Simulation summary

low-density a-InGaZnO$_4$ (ρ = 4.75 g/cm³), Zn atom (bonded to 4 O; 3.73 Å from the defect) at interstitial H (charge -1; as H on metal; nearest metals In at 1.7 Å, Ga at 2.8 Å, Ga at 3.5 Å and Zn at 3.7 Å) | DFT (r2SCAN) (remark: not checked against measurements; a learned potential made the glass; usually not the lowest form at this charge; without the cell's charged background, about 0.2 eV higher per unit of positive charge; with the core hole its sign may differ) | initial-state Zn 1s binding-energy shift (relative to its element's mean in the defect-free film): -0.17 eV | initial-state Zn 1s binding-energy shift (relative to the same atom without the defect): -0.34 eV